DFT results

r²SCAN molecular dynamics gives the recoil ejection of N from the surface of substrate-free single-layer h-BN (single recoil event of 20.66 eV, outermost N knocked outward at 0° to the surface normal, 3 N-B bonds to the substrate, 4.06 nm² supercell at 0 K) a normal kinetic energy of the N atom at 40.11 fs of 1.62 eV and a normal kinetic energy of the N atom at 51.81 fs of 1.40 eV.
r²SCAN molecular dynamics gives the recoil ejection of N from the surface of Cl-modified TiN(100) (N → 3 Cl, 2.8 per nm²), initially bare (PKA: N with 4 N–Ti bonds to the surface, depth from topmost atom: 2.65 Å, E_PKA = 11.79 eV, direction: outward normal, cell: 0.71 nm², temperature: 0 K, one trajectory) a normal kinetic energy of the N atom at 4.3 fs of 10.61 eV, a normal kinetic energy of the N atom at 9.02 fs of 7.79 eV, a normal kinetic energy of the N atom at 13.7 fs of 5.25 eV, a normal kinetic energy of the N atom at 20.72 fs of 3.00 eV, a normal kinetic energy of the N atom at 29.36 fs of 1.61 eV and a normal kinetic energy of the N atom at 44.13 fs of 0.57 eV.